First-principles data

Al6Ge5 in R-3c, No. 167 was studied in HSE06, where its κ_ph(300 K) along a from HSE06 Boltzmann transport calculations equals 6.09 W/mK, its lattice thermal conductivity κ_b at room temperature from HSE06 BTE calculations equals 6.09 W/mK, its κ_L,c (300 K, BTE, HSE06) equals 6.94 W/mK, its mean free path above which phonons carry half of the heat at room temperature (Boltzmann transport, HSE06) equals 197.1 nm, its average lattice thermal conductivity without isotope scattering at room temperature from the Boltzmann transport equation using HSE06 equals 6.46 W/mK and its τ_4ph⁻¹/τ_tot⁻¹ for heat-carrying phonons at room temperature (HSE06, Boltzmann equation) equals 9.0 %.